Crystal; Case; Method; Remark; Result
α-cristobalite SiO2(101) with 4.9 single silanols per nm²; reaction O-H* + Si(nPr)(OMe)3 → O-Si(OMe)3* + C3H8 (first ligand exchange), 1.63 nm² cell; r2SCAN+rVV10; "this method missed its lab check on barriers; a higher saddle may lie on the way"; "activation barrier from the adsorbed state 2.04 eV; saddle-point energy relative to the separated reactants 0.89 eV; ΔE‡_rev (adsorbed products) 2.99 eV"
Cl-covered Si(001)-2×1; reaction SiCl2(g) + Cl* → SiCl3* (insertion in a surface bond) at a surface Si atom, 2.36 nm² cell; ωB97M-V//r2SCAN+rVV10 with a CCSD(T) cluster correction; not checked against measurements; "activation barrier from the adsorbed state 0.54 eV; saddle-point energy relative to the separated reactants 0.25 eV; ΔE‡_rev 1.88 eV; max(Ej − Ei) over all states i and later states j of the reaction path 0.54 eV"